{"compound": "AlN:Li,V (8.33 and 8.33 cat%, respectively), layered hexagonal structure with the layers fixed flat", "system": "fully relaxed, single Al₄₀Li₄V₄N₄₈ SQS", "method": "r2SCAN+rVV10", "effective coordination number (ECN) of N": 4.5, "mean bond length around N [Å]": 1.937}
{"compound": "layered hexagonal (held flat) AlN with In on 16.7% of the cation sites and La on 16.7% of the cation sites", "system": "stress-free, one quasi-random Al32In8La8N48 cell", "method": "r2SCAN+rVV10", "effective coordination number (ECN) of N": 3.3, "mean bond length around N [Å]": 1.970}
{"compound": "polar orthorhombic Hf₀.₅Zr₀.₅O₂ (Pca2₁) with N on 3.12% of anion sites, charge-compensated by vacancies on 1.56% of O sites", "system": "film orientation (111), +2% biaxial strain, Hf₁₆Zr₁₆O₆₁N₂ simulation cell, one quasi-random structure", "method": "r2SCAN+rVV10", "effective coordination number (ECN) of N": 3.8, "mean bond length around N [Å]": 2.138}
{"compound": "zincblende Al₀.₆₇Sc₀.₃₃N containing substitutional Hf (8.33 at.%, cation basis) and C (8.33 at.%, anion basis)", "system": "fully relaxed, single Al₂₈Sc₁₆Hf₄C₄N₄₄ SQS", "method": "r2SCAN+rVV10", "effective coordination number (ECN) of N": 3.8, "mean bond length around N [Å]": 1.971, "effective coordination number (ECN) of C": 4.0, "mean bond length around C [Å]": 2.040}
{"compound": "layered hexagonal (held flat) AlN with Zn on 8.33% of the cation sites and Zr on 8.33% of the cation sites", "system": "clamped to the wurtzite phase's (0001) plane at -2% biaxial strain, one quasi-random Al40Zn4Zr4N48 cell", "method": "r2SCAN+rVV10", "effective coordination number (ECN) of N": 3.2, "mean bond length around N [Å]": 1.806}
{"compound": "Al₀.₆₇Sc₀.₃₃N:Y (16.7 cat%), layered hexagonal structure with the layers fixed flat", "system": "wz (0001) in-plane lattice, ε_∥ = -1%, 1 SQS, Al₂₄Sc₁₆Y₈N₄₈", "method": "r2SCAN+rVV10", "effective coordination number (ECN) of N": 3.4, "mean bond length around N [Å]": 1.961}
{"compound": "AlN:Mg,Ti (16.7 and 16.7 cat%, respectively), layered hexagonal structure with the layers fixed flat", "system": "wz (0001) in-plane lattice, ε_∥ = +1%, 1 SQS, Al₃₂Mg₈Ti₈N₄₈", "method": "r2SCAN+rVV10", "effective coordination number (ECN) of N": 3.9, "mean bond length around N [Å]": 1.895}
{"compound": "zinc blende GaN co-doped with 16.7% Mg and 16.7% Sn on the cation sites", "system": "fully relaxed, single Ga₃₂Mg₈Sn₈N₄₈ SQS", "method": "r2SCAN+rVV10", "effective coordination number (ECN) of N": 3.9, "mean bond length around N [Å]": 1.985}